DFT results

Within PBEsol, a Sc2Ni2In(100) slab (space group P4/mbm) (10.6 Å thin film) (remark: doubtful) is found to have a DOS near EF (about ±0.2 eV) of 0.645 states/eV per atom.
Within vdW-DF2, an Au6CuAl2(001) slab (space group Fmmm) (18.6 Å thin film) is found to have a DOS near EF (about ±0.2 eV) of 0.287 states/eV per atom.
The (100) surface of ZrPd2Cu (space group I4/mmm) (3.9 Å film) was studied in r2SCAN (remark: doubtful), where its DOS near EF (about ±0.2 eV) equals 1.016 states/eV per atom.
a Cu11Al(10-10) slab (space group P-62m) (3.8 Å thin film) was studied in HSE06, where its DOS near EF (about ±0.2 eV) equals 0.258 states/eV per atom.
Within r2SCAN, Tb2Fe2CSi2 (space group C2/m) is found to have a DOS near EF (about ±0.2 eV) of 0.444 states/eV per atom, an electron spin polarization in an energy window around EF of -0.51 % and a maximum local spin moment of 6.004 μ_B.
The (001) surface of Au4Ag3In2 (space group C2/m) (8.4 Å film) was studied in PBEsol, where its DOS near EF (about ±0.2 eV) equals 0.386 states/eV per atom.
Within PBEsol, a MoZn3(111) slab (space group Pm-3m) (11.0 Å thin film) is found to have a DOS near EF (about ±0.2 eV) of 0.551 states/eV per atom.
Within HSE06, the (11-20) surface of Ge5Si4C (space group R3m) (5.7 Å film) is found to have a DOS near EF (about ±0.2 eV) of 0.178 states/eV per atom.
Within r²SCAN+rVV10, a MgNi4As2(001) slab (space group P42/mnm) (9.1 Å thin film) is found to have a DOS near EF (about ±0.2 eV) of 0.736 states/eV per atom.
a NiCu2Al(11-20) slab (space group R3m) (7.9 Å thin film) was studied in r2SCAN, where its DOS near EF (about ±0.2 eV) equals 0.484 states/eV per atom.
Within LDA+SOC, TiRuFeAl (space group F-43m) is found to have a DOS near EF (about ±0.2 eV) of 1.012 states/eV per atom, a maximum local spin moment of 0.630 μ_B and a largest orbital moment magnitude on any atom of 0.042 μ_B.
Within LDA, a (100) slab of Y8Ti (≈10-Å-thick layer, film plane {110} in the underlying cubic frame, outermost Y exchanged for Sc) is found to have a DOS near EF (about ±0.2 eV) of 1.984 states/eV per atom.
Within r2SCAN, the (10-11) surface of Rh2ZnSn4 (space group R-3m) (3.7 Å film) is found to have a DOS near EF (about ±0.2 eV) of 0.629 states/eV per atom.
a HfTiN(11-20) slab (space group P3m1) (12.4 Å thin film) was studied in HSEsol, where its DOS near EF (about ±0.2 eV) equals 0.434 states/eV per atom.
Within PBEsol, a VWGe4(110) slab (space group C2/m) (12.2 Å thin film) is found to have a DOS near EF (about ±0.2 eV) of 0.570 states/eV per atom.
The (100) surface of Au2AgIn (space group I-4m2) (10.2 Å film) was studied in HSE06 (remark: doubtful), where its DOS near EF (about ±0.2 eV) equals 0.253 states/eV per atom.
a RhPt3(11-20) slab (space group R-3m) (4.1 Å thin film) was studied in PBEsol, where its DOS near EF (about ±0.2 eV) equals 2.613 states/eV per atom.
A (10-11) slab of Fe3AlGe (slab thickness of about 8 Å, indexed in the ordered cell, Al atoms nearest the surface replaced with Zn) was studied in r2SCAN, where its DOS near EF (about ±0.2 eV) equals 0.616 states/eV per atom, its electron spin polarization in an energy window around EF equals -28.40 % and its maximum local spin moment equals 2.840 μ_B.
Within PBEsol, the (110) surface of Pd2In (space group C2/m) (3.7 Å film) (remark: doubtful) is found to have a DOS near EF (about ±0.2 eV) of 0.450 states/eV per atom.
Within PBEsol, a Co2PtCu2(110) slab (space group Immm) (8.4 Å thin film) is found to have a DOS near EF (about ±0.2 eV) of 0.917 states/eV per atom, an electron spin polarization in an energy window around EF of -58.65 % and a maximum local spin moment of 1.770 μ_B.
a MgInSnBi(110) slab (space group P4mm) (7.3 Å thin film) was studied in MGGAC, where its DOS near EF (about ±0.2 eV) equals 0.531 states/eV per atom.
Within OFR2, CoPt2Al4 (space group R-3m) (remark: doubtful: the average over energy may be far from the value at the Fermi level itself, and can even change the other way) is found to have a DOS near EF (about ±0.2 eV) of 0.170 states/eV per atom.
a MgAuCu2(100) slab (space group I4/mmm) (3.9 Å thin film) was studied in r2SCAN, where its DOS near EF (about ±0.2 eV) equals 0.413 states/eV per atom.
Within r²SCAN+SOC, the (001) surface of V4Pd5 (space group I4/mmm) (5.5 Å film) is found to have a DOS near EF (about ±0.2 eV) of 1.118 states/eV per atom.